DFT results

reaction Ru(C2H5)Cp(CO)2* → RuCp(CO)2* + C2H5* on Ru(10-15) precovered with 11.8 H per nm², 1.69 nm² surface supercell
functional: r2SCAN+rVV10//rev-vdW-DF2
remark: the same calculation in rev-vdW-DF2 missed its lab check on clean surfaces' barriers
reaction barrier measured from the adsorbed reactant: 0.49 eV
ETS − E(gas-phase reactant): -2.10 eV

monoclinic Ga2O3, Ca_Ga-Cl_O, lowest-energy configuration for each charge state
functional: HSE
remark: the supercell may bias an open shell's anisotropy; not checked against measurements
lowest eigenvalue of the elastic dipole tensor in charge state +1, with the Fermi level at the VBM (positive for lattice expansion): 21.8 eV
intermediate principal value of the elastic dipole tensor (positive = expansive) for charge state +1, Fermi level at the VBM: 26.9 eV
most positive principal value of the elastic dipole tensor for charge state +1, Fermi level pinned at the VBM (positive for an expansive defect): 31.9 eV

C in Fd-3m, In on C's site, charge +1, spin 1, about C3v symmetry, nucleus: C with 4 C at 1.52 to 1.54 Å, 3.67 Å from the atom with the most spin, mean of 6 alike
functional: DD-PBE0 on HSE06 geometries
¹³C Fermi contact term a: 2.61 MHz
anisotropic ¹³C HFC A_aniso (A∥ = A_iso + 2A_aniso): 0.98 MHz
Voronoi spin population of the atom: 0.012 electrons

initially bare Si(100), with buckled dimers (p(2×2)), then modified (added H: 13.5 per nm²), recoil ejection of H from the surface, kick along the outward normal to the H atom, which has 1 H-Si bond to the surface and is outermost, 1.18 nm² cell at 0 K
functional: r2SCAN molecular dynamics
remark: this method missed its lab check on differences between elements' cohesive energies; from the kinematics of one elastic head-on hit from behind, so not a sputtering threshold
minimum incident He ion energy to reach the recoil threshold: 6.50 eV
minimum incident Ne ion energy to reach the recoil threshold: 23.0 eV
minimum incident Ar ion energy to reach the recoil threshold: 43.5 eV
minimum incident Kr ion energy to reach the recoil threshold: 88.9 eV
minimum incident Xe ion energy to reach the recoil threshold: 138 eV
incident e⁻ energy at the onset of ejection by direct momentum transfer: 1.92 keV

orthorhombic TiSi2 in Cmcm, suspended (001)-oriented film, 1.78 nm in thickness,, 10-atomic-layer film with current flowing along [1-10] at 300 K
functional: r²SCAN
remark: not checked against measurements
G_ball/W (ΔEF = -0.2 eV): 5.60 G₀/nm
G_ball/W (ΔEF = -0.1 eV): 4.28 G₀/nm
G_ball/W (ΔEF = +0.1 eV): 2.60 G₀/nm
G_ball/W (ΔEF = +0.2 eV): 3.20 G₀/nm

Al3O3N in non-crystalline form, reaction Al-N + NH3 → Al-NH2 + H-N of one molecule with one Al-N bond, product, representative 2.04 Å bond, attacked Al with 4 O + 1 N neighbours, leaving N with 4 Al neighbours at 108°, 117° and 124° to the bond
functional: r2SCAN+rVV10
remark: a learned potential made the glass; other bonds change too; the molecule splits at another bond first
distance between the attacked Al and the leaving N: 3.10 Å
d(Al–N) between the attacked atom and the N from the molecule: 1.93 Å
distance between the N of the molecule and the transferred H: 2.25 Å
N(leaving)–H(transferred) distance: 1.02 Å

Sc/V co-doped orthorhombic Pbcn HfO2 with 6.25% Sc and 6.25% V on the cation sites, relaxed lattice parameters and positions (zero stress), one Hf28Sc2V2O64 SQS, no configurational averaging
functional: r2SCAN+rVV10
average Bader charge of Sc: 2.14 e
average Bader charge of Hf: 2.73 e
average Bader charge of V: 2.39 e
average Bader charge of O: -1.34 e

cubic ZnSe, Nb_Zn
functional: DD-RSH-CAM
remark: less sure for a partly filled d or f shell
(2+/+) defect level above the top of the valence band: 0.60 eV
(2+/+) defect level below the bottom of the conduction band: 2.48 eV
(+/0) defect level above the top of the valence band: 2.51 eV
(+/0) defect level below the bottom of the conduction band: 0.58 eV

rutile GeO2 in P4_2/mnm, Zn_Ge, charge -1, spin 1/2, about D2h symmetry, nucleus: Ge with 6 O at 1.87 to 1.91 Å, 5.74 Å from the atom with the most spin, mean of 2 alike
functional: HSE
remark: the isotropic part lacks core polarization
⁷³Ge A-tensor principal component with the smallest absolute value: 1.02 MHz
⁷³Ge hyperfine principal value A2 (ordered by magnitude): 1.04 MHz
⁷³Ge A-tensor eigenvalue of largest magnitude: 1.06 MHz

the reaction SiH2Cl2* → SiH2Cl* + Cl* on Si-terminated PtSi(011) (axes b < a < c) precovered with 3.8 CH3 per nm², 1.58 nm² cell
functional: RPBE//rev-vdW-DF2
remark: the reactant is unbound in this method, so this means little
reaction barrier measured from the adsorbed reactant: 0.80 eV

HF-mediated Sn–O bond scission in the SnO2 model cluster Sn(OH)3-OSn(OH)3 in water, 1 further explicit water, etchant at 1 M, pathway in which the metal is attacked first by the new group
functional: ωB97M-V/C-PCM//B3LYP-D4
remark: this method missed its lab check; the metal has fewer neighbors than in many solids, so may react far more easily than its film; the metal may hold too few waters; ωB97M-V's barriers on metals are below measured ones; forms with a further bridge, which can be much lower, were left out
lg(k/s⁻¹) per bond from Eyring theory at 25 °C and c(etchant) = 1 mol/L: 1.5

a free-standing (001) film of 6 cation layers cut from brookite (Pbca) TiO2, indexed on a 9.2 × 5.4 × 5.1 Å cell, with 1 × (3 O replaced by 2 N) on each face per 50 Å² cell
functional: LDA on r2SCAN+rVV10 geometries
remark: not checked against measurements; these methods wrongly put other TiO2 phases below rutile
relative energy with respect to bulk rutile (P42/mnm) and isolated NH3 and H2O molecules at 0 K: 662.8 meV per cation
relative energy of the corresponding bulk phase (bulk rutile, P42/mnm, taken as zero): -31.7 meV per cation

the gas-phase dissociative ionization e⁻ + InCl2(hfac) → InCl2⁺ + hfac + 2 e⁻, hfac: hexafluoroacetylacetonato
functional: PBE0-D3(BJ)//ωB97X-D3(BJ)
remark: not checked against measurements
0 K thermochemical limit for the reaction: 11.80 eV

exchange reaction SiHI2CH2CH3(g) + Zn(C2H5)2(g) → SiI2(CH2CH3)2(g) + ZnH(C2H5)(g)
functional: ωB97M-V//ωB97X-D3(BJ)
remark: not checked against measurements
activation enthalpy ΔH‡ at 298 K for the singlet pathway from isolated reactants: 103.3 kJ/mol

single Zn atom on suspended single-layer 1T-PtS2 with one V_S in the top face, adatom arriving from the upper side, at its relaxed position
functional: r2SCAN+rVV10
q_Bader(Zn): 0.68 e
Zn magnetic moment (Hirshfeld): 0.12 Bohr magnetons
total magnetic moment: 2 Bohr magnetons
nearest-neighbour Zn–Pt distance: 2.46 Å

adsorbate-free hexagonal La2O3(0001), C atom (bonded to O and Mo; one of 4 alike) of intact adsorbed Mo(CO)6, at a coverage of 0.83/nm²
functional: r2SCAN ΔSCF on r2SCAN+rVV10 geometries
remark: not checked against measurements; a bond of the surface opens; a little less sure, as it converged slowly
core-level C 1s binding-energy shift relative to C bonded to O and Mo in gaseous hexacarbonylmolybdenum: -2.29 eV
final-state (screening) part of the C 1s shift (relative to C bonded to O and Mo in gaseous hexacarbonylmolybdenum): -1.30 eV

oxygen-vacancy–hydrogen complex near the interface of an amorphous HfO2 film on amorphous Al2O3, in the amorphous Al2O3, 0.1 Å away from interface 1
functional: HISS
remark: one site in one model; the defect moves or rebonds away from this site; a lower structure may be missing; the passivant doesn't stay bonded at the defect; its depth differs with its charge; not checked against measurements
DFT reaction energy of passivation against H2 molecules, EF at mid-gap in amorphous HfO2 (negative values exothermic): -0.42 eV

diamond-cubic Ge in Fd-3m, Cu_Ge, at the measured lattice, charge 0, spin 1/2, about Cs symmetry, nucleus: Ge with 4 Ge at 2.45 to 2.46 Å, 6.17 Å from the atom with the most spin, mean of 2 alike
functional: DD-PBE0 on HSE06 geometries
remark: probably depends on the cell's size; sensitive to the k-mesh; rough, as it's sensitive to the k-mesh; the isotropic part lacks core polarization
isotropic hyperfine coupling A_iso of the ⁷³Ge nucleus: -2.99 MHz
⁷³Ge dipolar hyperfine constant T (A∥ = a_iso + 2T): -1.80 MHz

a-Al2O3/a-InGaZnO4 stack, Ga atom (bonded to 3 O at 1.77 to 1.86 Å and 1 N at 2.10 Å; bonded to the added N; 4.2 Å into the amorphous InGaZnO4 from the interface) at an O vacancy with added N (charge +5; 3.5 Å into the amorphous InGaZnO4 from the interface) in a stack
functional: r2SCAN ΔSCF on HSE06 geometries
remark: atoms' shifts narrowly missed their lab check; one small model of the interface; includes a wider rearrangement of the stack; an unsure alignment; atoms move off their sites; the defect has rebonded away from its first site; a final state kept from drawing electrons into an empty level
core-level shift (CLS) of Ga 2p from its mean binding energy inside the pristine (defect-free) amorphous InGaZnO4: 1.20 eV

Ir in place of one Si atom 2.5 Å below the Si-terminated tetragonal MoSi2(112) surface
functional: rev-vdW-DF2
height h of Ir above the top atoms of the bare surface: -2.19 Å
displacement Δr of Ir from its nominal lattice site: 0.34 Å
minimum Ir–Si interatomic distance: 2.46 Å
minimum Ir–Mo interatomic distance: 2.53 Å
q_Bader(Ir): -1.10 e
largest host-lattice atomic displacement u_max: 0.35 Å

amorphous 2:3:1 indium-gallium-zinc oxide, In atom (with a share of the trapped electrons; neighbours O at 2.16, 2.21, 2.22, 2.30 and 2.38 Å; nearest metal Ga at 2.72 Å; 2.41 Å from the defect) at an O vacancy (charge 0; the missing O was bonded to 2 In and 1 Ga; nearest metals Ga at 1.5 Å, In at 2.4 Å, In at 2.5 Å, Zn at 2.9 Å and Ga at 2.9 Å)
functional: r²SCAN
remark: not checked against measurements; a learned potential made the glass; with the core hole its sign may differ
In 1s binding energy shift in the initial-state approximation, relative to the In mean in the pristine film: -0.18 eV
initial-state In 1s core-level binding energy shift relative to the same atom in the defect-free structure: 0.05 eV

amorphous InGaZnO4 of low density (5.24 g/cm³), O atom (neighbours Zn at 1.95 Å (which has 4 O), In at 2.08 Å (5 O), In at 2.13 Å (5 O)), defect-free, quenched sample 8, 1 eV broadening, energy scale calibrated to ZnO's measured peak
functional: r2SCAN with a full core hole
remark: such values missed their lab check; a learned potential made the glass
O K-edge absorption onset at a cross section of 0.25 Mb: 531.39 eV
centre of gravity of the oxygen K-edge X-ray absorption spectrum over 528–548 eV: 538.27 eV
energy of the 1st of 3 peaks in the oxygen K-edge X-ray absorption spectrum: 533.7 eV
photon energy of O K-edge absorption peak 2 of 3: 536.4 eV
position of the 3rd of 3 oxygen K-edge X-ray absorption peaks: 543.8 eV

4H-SiC in P6_3mc, substitutional vanadium impurity at the silicon site neighboring a carbon monovacancy, 4H polytype, charge +1, spin 1, on the hexagonal site of C and the hexagonal site of Si, about C3v symmetry, nucleus: Si with 4 C at 1.86 to 1.90 Å, 3.09 Å from the atom with the most spin, mean of 6 alike
functional: r2SCAN on HSE06 geometries
remark: the isotropic part lacks core polarization
²⁹Si a_iso: -13.5 MHz
anisotropic part b of the silicon-29 hyperfine interaction (where A∥ = a + 2b): -0.62 MHz

W_i in a-Si:H ([H] = 10 at.%), εF = Eg/2, referenced to the VBM
functional: r²SCAN
remark: not checked against measurements; a learned potential made the glass; no lower charge was tried
most stable charge state: 0.00 e